{"formula": "tetragonal Mg₄NbPd₅", "sg": "P4/mmm", "case": "(110) slab, 8.3 Å thick film", "xc": "PET-MAD-S 1.6 (machine-learned potential)", "surface energy γ [J/m²]": 1.42}
{"formula": "BaPt2AsSb", "sg": "P21/m", "case": "(010) surface, 4.6 Å film", "xc": "WC", "remark": "doubtful: it includes the strain energy of another functional's geometry", "surface energy γ [J/m²]": 0.76}
{"formula": "Co2PdAl3", "sg": "P4/mmm", "case": "(110) surface, 7.9 Å film", "xc": "HSE06", "remark": "doubtful: it includes the strain energy of another functional's geometry", "surface energy γ [J/m²]": 1.45}
{"formula": "orthorhombic ScHfNi", "sg": "Pnma", "case": "(001) slab, 7.6 Å thick film", "xc": "HSE06", "remark": "doubtful: it includes the strain energy of another functional's geometry", "surface energy γ [J/m²]": 1.86}